{"compound": "clean Si(111)-2×2 with adatoms", "system": "reaction SiH3CH3(g) → SiH3* + CH3* (dissociative adsorption; SiH3 goes to the Si rest atom and CH3 to the Si adatom) at an adatom and the nearest rest atom (bare Si and bare Si), slab area 1.54 nm² per cell", "method": "transition-state theory on rev-vdW-DF2//r2SCAN+rVV10", "remark": "r2SCAN+rVV10 missed its lab check on barriers", "decadic logarithm of the unimolecular rate constant (s⁻¹) for reaction of the adsorbed complex at 800 °C": 5.1, "decadic logarithm of the unimolecular rate constant (s⁻¹) for reaction of the adsorbed complex at 1000 °C": 5.9}